First-principles data

Task: estimate the PBEsol on r2SCAN geometries result for Si migration by the vacancy mechanism in Cu (Fm-3m) (on Cu's site, paired with a vacancy of Cu) (remark: not checked against measurements).
Answer: activation energy for migration in three dimensions 0.71 eV, maximum saddle-point energy of the dopant-moving jumps, with the lowest dopant–vacancy pair as zero 0.70 eV and binding energy of the solute–vacancy pair (positive values mean binding) 0.15 eV

Task: estimate the DFT (PBEsol) result for interstitial palladium diffusion in m-ZrO₂ (path: the lowest for long-range travel within one plane, charge 0) (remark: not checked against measurements).
Answer: migration barrier 2.45 eV, pressure derivative of the migration barrier, dE_m/dP 10.1 Å3, strain derivative of the migration barrier for biaxial strain in the (001) plane (tensile positive) -124 meV/% and strain coefficient of the migration energy under uniaxial tension along [100] -16 meV/%

Task: estimate the HSE06 hybrid DFT result for interstitial phosphorus diffusion in polar orthorhombic HfO₂ (Pca2₁, no. 29) (path: the lowest for long-range travel along one line, charge -1) (remark: not checked against measurements).
Answer: migration barrier 0.72 eV

Q: What does HSE06 on r2SCAN geometries give for interstitial ruthenium diffusion in Nb₄N₃ (I4/mmm, no. 139) (remark: not checked against measurements; a hybrid on so coarse a k-mesh is unreliable in a metal)?
A: The activation energy for migration in three dimensions is 2.75 eV.

Q: What does r2SCAN meta-GGA give for Ge migration by the interstitial mechanism in MoSi2 (I4/mmm) (remark: not checked against measurements; a lower, disordered structure isn't counted)?
A: The migration barrier within the (001) plane is 0.79 eV and the activation energy for migration in three dimensions is 2.74 eV.

Q: What does r2SCAN meta-GGA give for vacancy-mediated migration of zinc in Al₃Sc (Pm3̄m, no. 221) (substituting for Al, as a complex with a vacant Al site) (remark: not checked against measurements; activation energies built on it missed their lab check)?
A: The activation energy for migration in three dimensions is 1.07 eV and the maximum saddle-point energy of the dopant-moving jumps, with the lowest dopant–vacancy pair as zero is 0.88 eV.

Q: What does r2SCAN meta-GGA give for interstitial copper diffusion in NbB₂ (P6/mmm, no. 191) (remark: not checked against measurements; the ideal crystal is unstable in this method)?
A: The migration barrier within the (001) plane is 2.82 eV, the activation energy for migration in three dimensions is 2.94 eV, the highest saddle-point energy along the Cu diffusion path relative to bulk Cu is 8.86 eV, the relative energy of the true interstitial configuration, referenced to the most stable configuration with the atom on a host site is 2.63 eV and the interstitial migration energy Em along a path that never takes a substitutional site is 0.19 eV.

Q: What does DD-PBE0 give for diffusion of the interstitial H along the Σ13 (510)[001] symmetric tilt grain boundary in diamond-cubic Si (net charge 0 e) (remark: not checked against measurements)?
A: The migration energy barrier in the [001] direction is 0.65 eV, the migration energy barrier in the [15̄0] direction is 0.58 eV, the lowest-direction migration energy relative to bulk is 0.20 eV and the migration barrier in the easiest direction minus the bulk's, plus the segregation energy is -0.51 eV.

Task: estimate the r2SCAN meta-GGA result for the Al(210) surface vacancy (fcc) (larger periodic cell containing 180 sites, ideal bulk-truncated surface) (remark: this method missed its lab check on pure metals' adatoms; this ideal face wouldn't be stable in equilibrium).
Answer: activation energy for migration along [001] 0.62 eV and diffusion barrier Em perpendicular to [001] 0.62 eV

Task: estimate the DFT (PBEsol) result for interstitial tin diffusion in zinc-blende SiGe (an ordered alloy, path: the lowest for long-range travel, charge 0) (remark: not checked against measurements).
Answer: migration barrier 1.04 eV

Task: estimate the RPBE on r2SCAN geometries result for vacancy-mediated migration of indium in TiSi₂ (Fddd, no. 70) (on the Si sublattice, in a pair with one Si vacancy, cell setting with a < b < c) (remark: not checked against measurements; activation energies built on it missed their lab check).
Answer: migration barrier within the (001) plane 0.91 eV, upper bound on the migration barrier for three-dimensional diffusion 1.05 eV and maximum saddle-point energy of the dopant-moving jumps, with the lowest dopant–vacancy pair as zero 0.84 eV

Task: estimate the RPBE result for the Ta adatom on the mixed Si/Ta-terminated Ta₂Si(110) surface (CuAl₂ structure) (most stable termination, unreconstructed) (remark: the same calculation in r2SCAN missed its lab check on pure metals' adatoms; its lowest form is Ta on Si's site plus Si adatom; this ideal face wouldn't be stable in equilibrium).
Answer: activation energy for migration along [001] 2.01 eV, Ea of diffusion ∥ [001], formation energy included, stoichiometric crystal at 300 °C 3.41 eV, saddle-point energy for hopping along [001], referenced to the unreconstructed defect 1.75 eV, diffusion barrier Em perpendicular to [001] 2.01 eV, activation energy Q for diffusion transverse to [001], formation plus migration, at exact stoichiometry and 300 °C 3.41 eV and energy of the saddle point for diffusion perpendicular to [001] with respect to the unreconstructed defect 1.75 eV

Task: estimate the DFT (PBEsol) result for the Ru adatom on Si-terminated CsCl-type RuSi(210) (ideal cut, lowest-energy termination) (remark: the same calculation in r2SCAN missed its lab check on pure metals' adatoms; a lower path may exist; uses lower magnetic states in which it wasn't relaxed; this ideal face wouldn't be stable in equilibrium).
Answer: diffusion barrier Em perpendicular to [001] 3.46 eV and activation energy Q for diffusion transverse to [001], formation plus migration, at exact stoichiometry and 300 °C 4.51 eV

Q: What does HSE06 on r2SCAN geometries give for vacancy-mediated migration of tungsten in ZrB₂ (P6/mmm, no. 191) (substituting for Zr, as a complex with a vacant Zr site) (remark: not checked against measurements; a hybrid on so coarse a k-mesh is unreliable in a metal; activation energies built on it missed their lab check)?
A: The migration barrier within the (001) plane is 6.90 eV and the maximum saddle-point energy of the dopant-moving jumps, with the lowest dopant–vacancy pair as zero is 6.90 eV.

Q: What does optB86b-vdW on r2SCAN geometries give for Al migration by the vacancy mechanism in Nb2N (P-31m) (on Nb's site, paired with a vacancy of Nb) (remark: not checked against measurements; activation energies built on it missed their lab check)?
A: The migration barrier within the (001) plane is 2.98 eV, the upper bound on the migration barrier for three-dimensional diffusion is 3.34 eV and the maximum saddle-point energy of the dopant-moving jumps, with the lowest dopant–vacancy pair as zero is 1.24 eV.

Q: What does r2SCAN meta-GGA give for interstitial molybdenum diffusion in Ti₂AlC (P6₃/mmc, no. 194) (remark: not checked against measurements)?
A: The migration barrier within the (001) plane is 0.82 eV and the highest saddle-point energy along the Mo diffusion path relative to bulk Mo is 3.06 eV.

Task: estimate the r2SCAN meta-GGA result for the Pd vacancy on the Pd/Si-terminated (101̄0) surface of Fe₂P-type Pd₂Si (most stable termination, unreconstructed) (remark: this method missed its lab check on pure metals' adatoms; a lower path may exist; the crystal distorts easily, so it may depend on the cell).
Answer: diffusion barrier Em perpendicular to [001] 1.46 eV and activation energy Q for diffusion transverse to [001], formation plus migration, at exact stoichiometry and 300 °C 1.76 eV

Task: estimate the RPBE result for O migration by the interstitial mechanism in rock-salt TaC (Fm-3m) (path: the lowest for long-range travel) (remark: not checked against measurements).
Answer: migration barrier 0.88 eV, pressure derivative of the migration barrier, dE_m/dP -0.7 Å3, strain derivative of the migration barrier for biaxial strain in the (001) plane (tensile positive) 22 meV/% and strain coefficient of the migration energy under uniaxial tension along [100] 9 meV/%

Q: What does r2SCAN meta-GGA give for the yttrium–vacancy pair moving on the gallium sublattice in ZB GaAs (path: the lowest for long-range travel, charge -3)?
A: The migration barrier is 2.33 eV.

Task: estimate the RPBE result for diffusion of the Si self-interstitial along the coincidence interface of tetragonal MoSi2(110) with β-Si3N4(0001) (commensurate 3:1 interface supercell, rotated 29.9°, Si₃N₄ strained 3.1%/2.8%) (remark: the same calculation in r2SCAN missed its lab check; an idealized interface; may depend on the cell's width).
Answer: migration energy barrier in the [1̄11] direction 1.69 eV, migration energy in the plane, orthogonal to [1̄11] 1.69 eV, lowest-direction migration energy relative to bulk 1.31 eV and migration barrier in the easiest direction minus the bulk's, plus the segregation energy -4.39 eV

Q: What does r2SCAN meta-GGA give for interstitial lanthanum diffusion in sinoite (Si₂N₂O) (path: the lowest for long-range travel along one line, charge +3) (remark: not checked against measurements)?
A: The migration barrier is 1.63 eV, the pressure derivative of the migration barrier, dE_m/dP is 0.4 Å3, the strain derivative of the migration barrier for biaxial strain in the (001) plane (tensile positive) is -35 meV/% and the strain coefficient of the migration energy under uniaxial tension along [100] is 15 meV/%.

Q: What does r2SCAN meta-GGA give for diffusion of the Co self-interstitial in bulk CoSi2 (remark: this method missed its lab check)?
A: The migration energy is 2.70 eV.

Task: estimate the DFT (PBEsol) result for the Al vacancy on the Al/Lu-terminated (100) surface of L1_2 Al₃Lu (most stable termination, unreconstructed) (remark: the same calculation in r2SCAN missed its lab check on pure metals' adatoms).
Answer: migration barrier 2.49 eV and activation energy for diffusion (formation + migration), stoichiometric crystal at 300 °C 3.68 eV

Task: estimate the DFT (PBEsol) result for the niobium–vacancy pair moving on the cobalt sublattice in hcp Co (path: the lowest for long-range travel).
Answer: migration barrier 1.27 eV

Q: What does PBEsol on r2SCAN geometries give for vacancy-mediated migration of copper in NbC (Fm3̄m, no. 225) (substituting for C, as a complex with a vacant C site) (remark: not checked against measurements; the ideal crystal is unstable in this method; activation energies built on it missed their lab check)?
A: The activation energy for migration in three dimensions is 2.70 eV and the maximum saddle-point energy of the dopant-moving jumps, with the lowest dopant–vacancy pair as zero is 2.41 eV.

Q: What does DFT (PBEsol) give for Au migration by the interstitial mechanism in bixbyite In2O3 (Ia-3) (path: the lowest for long-range travel, charge +3) (remark: not checked against measurements)?
A: The migration barrier is 1.37 eV, the pressure derivative of the migration barrier, dE_m/dP is 0.2 Å3, the dE_m/dε for in-plane biaxial strain, (001) plane (ε > 0 in tension, min. over orientations) is -66 meV/%, the dE_m/dε for in-plane biaxial strain, (001) plane (ε > 0 in tension, max. over orientations) is 51 meV/%, the min. dE_m/dε over orientations (uniaxial stress ∥ [110], tensile ε > 0) is -42 meV/% and the highest change in migration barrier per unit tensile strain over all orientations, uniaxial stress along [110] is 76 meV/%.

Q: What does optB86b-vdW on r2SCAN geometries give for vacancy-mediated migration of tantalum in Ti₂N (P4₂/mnm, no. 136) (substituting for Ti, as a complex with a vacant Ti site) (remark: not checked against measurements; activation energies built on it missed their lab check)?
A: The activation energy for migration in three dimensions is 3.01 eV and the maximum saddle-point energy of the dopant-moving jumps, with the lowest dopant–vacancy pair as zero is 3.01 eV.

Task: estimate the DFT (PBEsol) result for diffusion of the Si self-interstitial along the coincidence interface of Si-terminated CoSi2(111) with β-Si3N4(0001) (commensurate 4:1 interface supercell, rotated 0°, Si₃N₄ strained -1.2%/-1.2%) (remark: the same calculation in r2SCAN missed its lab check; an idealized interface; the defect's lowest form includes an antisite, and might come apart).
Answer: migration energy barrier in the [1̄01] direction 2.32 eV, migration energy barrier in the [12̄1] direction 2.32 eV, lowest-direction migration energy relative to bulk -0.47 eV and migration barrier in the easiest direction minus the bulk's, plus the segregation energy -1.13 eV

Task: estimate the RPBE result for the aluminum–vacancy pair moving on the ruthenium sublattice in hcp Ru (P6₃/mmc, no. 194) (path: the lowest for long-range travel).
Answer: migration barrier 1.96 eV

Q: What does DFT (PBEsol) give for interstitial Al in PdAl (P213) (remark: the same calculation in r2SCAN missed its lab check on diffusion in compounds; its lowest form is Al on Pd's site plus Pd interstitial)?
A: The migration barrier is 0.11 eV and the activation energy for diffusion (formation + migration), stoichiometric crystal at 300 °C is 3.95 eV.

Q: What does RPBE give for the Al adatom on Al/Nb-terminated D022 Al3Nb(112) (surface reconstruction not considered) (remark: the same calculation in r2SCAN missed its lab check on pure metals' adatoms; uses lower magnetic states in which it wasn't relaxed)?
A: The activation energy for migration along [111̄] is 0.17 eV, the Ea of diffusion ∥ [111̄], formation energy included, stoichiometric crystal at 300 °C is 0.93 eV, the diffusion barrier Em perpendicular to [111̄] is 0.28 eV and the activation energy Q for diffusion transverse to [111̄], formation plus migration, at exact stoichiometry and 300 °C is 1.04 eV.

Q: What does DFT (PBEsol) give for the Rh vacancy on fcc Rh(100) (ideal cut) (remark: the same calculation in r2SCAN missed its lab check on pure metals' adatoms)?
A: The migration barrier is 1.17 eV and the activation energy of diffusion, formation plus migration is 1.93 eV.